DFT results

PdPtGeSi (space group Pm, no. 6), 1 + 1 superlattice
functional: vdW-DF-cx
D(E) averaged from about 0.4 eV below to about 0.4 eV above E$_{F}$: 0.265 states/eV per atom